{"formula": "single tungsten adatom on Ru(0001) whose surface layer is a quarter Sb", "xc": "DFT-PBEsol", "remark": "the adatom is metastable, as it's lower once it enters or rearranges the surface; the added element's arrangement is assumed", "energy change on exchange with a top-layer atom [eV]": -3.147}
{"formula": "isolated Ta adatom on Cu(110) under 3% biaxial compressive strain", "xc": "r2SCAN+rVV10", "remark": "the adatom is metastable, as it's lower once it enters or rearranges the surface; the adatom is partly embedded, or the surface buckles under it", "energy change on exchange with a top-layer atom [eV]": -0.325}
{"formula": "lone Zr ad-atom on Al(110)", "xc": "r2SCAN+rVV10", "remark": "the adatom is metastable, as it's lower once it enters or rearranges the surface", "energy change on exchange with a top-layer atom [eV]": -1.366}
{"formula": "isolated Ta adatom on Au(111) under 3% biaxial compressive strain", "xc": "r2SCAN+rVV10", "remark": "the adatom is only metastable, as it can enter the surface; the adatom is metastable, as it's lower once it enters or rearranges the surface; functionals disagree on its spin", "energy change on exchange with a top-layer atom [eV]": -3.158}